DFT results

GaInO4Zn (space group No. 160), substitutional Cr impurity at the Ga site, ordered approximant, q = +1 defect with 2 unpaired e⁻, 1E20 defects/cc, free-carrier scattering not included | HSE06 (partly with r2SCAN force constants) + T-matrix and Boltzmann transport (remark: the same calculation in r2SCAN missed its lab check on dopants that give free carriers; the defect's scattering is probably a little low; leaves out scattering by the defect's spin or reorientation; the real, disordered material conducts heat much less well) | mean phonon-defect scattering rate (0.5 THz) 0.0052 ns⁻¹ | mean phonon-defect scattering rate (1 THz) 0.066 ns⁻¹ | mean phonon-defect scattering rate (1.5 THz) 0.29 ns⁻¹ | mean phonon-defect scattering rate (2 THz) 1.0 ns⁻¹ | mean phonon-defect scattering rate (3 THz) 19 ns⁻¹ | mean phonon-defect scattering rate (4 THz) 9.1 ns⁻¹
β-Si3N4(0001) with 6.0 NH2 and 6.0 NH per nm², N atom (in C4H14HfN3; bonded to 2 H and Hf; accepting an H bond from N) of the adsorbed product of the step N-Hf(NMe2)3* + NH3 → N-Hf(NH2)(NMe2)2* + HNMe2 (earlier: Hf(NMe2)4 binds at N-H and loses NMe2 as HNMe2), coverage 0.67 per nm² | r2SCAN ΔSCF on r2SCAN+rVV10 geometries (remark: its lab check passed, but had no case like this; the product may have lower forms) | core-level N 1s binding energy (from the vacuum level of the adsorbate-free surface, calibrated to one measured line) 401.17 eV | core-level N 1s binding-energy shift (relative to the substrate's own line) 0.75 eV | initial-state part of the N 1s shift (relative to the substrate's own line) 0.02 eV | final-state (screening) part of the N 1s shift (relative to the substrate's own line) 0.73 eV
rutile O2Sn (space group No. 136), N–F complex (N_{O}–F_{O}), lowest-energy structure taken separately for each charge | DFT (r2SCAN) (remark: not checked against measurements) | relaxation volume (charge 0) 3.6 Å³ | slope of the formation energy with tensile biaxial strain in the (001) plane (charge 0) -48 meV/% | slope of the formation energy with tensile strain under uniaxial stress along [100] (charge 0) -10 meV/%
WSi2 (space group I4/mmm), C on Si's site at the stacking fault on (110), with a shift of 1/4[1-11] | DFT (r2SCAN) (remark: not checked against measurements; a lower structure may be missing) | segregation energy (on the site nearest the fault plane, negative if bound) -0.016 eV | segregation energy (on the lowest site near the fault, negative if bound) -0.104 eV